## SiO2(101) (α-cristobalite, 4.9 single silanols/nm²), reaction O-WF3(OH)2* + H2O → O-WF2(OH)3* + HF (co-reactant's ligand exchange; following O-H* + WF6 → O-WF5* + HF and then O-WF5* + H2O → O-WF4(OH)* + HF and then O-WF4(OH)* + H2O → O-WF3(OH)2* + HF; the grafted W is bonded to one O of the surface), A_cell = 1.63 nm²
transition-state theory on r2SCAN+rVV10 results
remark: this method missed its lab check on barriers; a higher saddle may lie on the way; the products lie above the transition state
log10 surface reaction rate constant (s⁻¹, from the adsorbed state, 300 °C): 3.1
log10 surface reaction rate constant (s⁻¹, from the adsorbed state, 400 °C): 4.4